Calculations on a surface C atom (bonded to 3 H, and to O of the adsorbate; 1.3 Å below the adsorbate-free surface's top heavy atom) beside reacted RuO4 (turned into CH3O4Ru (with CH3 from the slab, on Si)) on α-cristobalite SiO2(101) with OSiMe3 and OH coverages of 2.4 and 2.4 nm⁻² (0.61 nm⁻² coverage) with PBEsol ΔSCF on r²SCAN+rVV10 geometries (remark: its lab check passed, but had no case like this; one of several forms of this termination; other products may be lower) yield a core-level C 1s binding energy (from the vacuum level of the adsorbate-free surface, calibrated to one measured line) of 291.09 eV.